When calcium hexafluoroplatinate(IV) (space group R$\bar{3}$) is calculated with r2SCAN, the bulk modulus B is 18 GPa.
When Sr$_2$AuGaP (space group P2$_1$/m) is calculated with r2SCAN+rVV10, the D(E$_F$) with spin-orbit interaction is 0.30 per eV per atom.
When Fe$_2$Pd$_8$Bi (space group C2/m) is calculated with r2SCAN, the logarithmic derivative of the magnetic moment with respect to volume is 0.26 and the K is 155 GPa.
When Zr$_2$Fe$_3$Co (space group P6$_3$/mmc) is calculated with r2SCAN, the Zr 4d projected DOS at the Fermi level (states/eV per Zr atom) is 0.71, the Fe 3d projected DOS at the Fermi level (states/eV per Fe atom) is 0.55 and the Co 3d projected DOS at the Fermi level (states/eV per Co atom) is 0.51.